DFT results

rock-salt PbSe (space group Fm-3m), W on Pb's site by r2SCAN+rVV10 -> tungsten Bader net charge at a total defect charge of +4 1.60 e, tungsten Bader net charge at a total defect charge of +3 1.52 e, tungsten Bader net charge at a total defect charge of +2 1.41 e, tungsten Bader net charge at a total defect charge of +1 1.26 e
ordered In0.25Al0.75As (space group No. 215), W_Al, chemically ordered alloy by r2SCAN (remark: this charge state isn't settled) -> tungsten Bader net charge at a total defect charge of -1 0.74 e
ordered ZnSe0.25S0.75 (space group No. 215), W_i, chemically ordered alloy by r2SCAN -> tungsten Bader net charge at a total defect charge of +3 1.30 e, tungsten Bader net charge at a total defect charge of +2 1.01 e, tungsten Bader net charge at a total defect charge of +1 0.75 e, tungsten Bader net charge at a total defect charge of 0 0.91 e, tungsten Bader net charge at a total defect charge of -1 0.62 e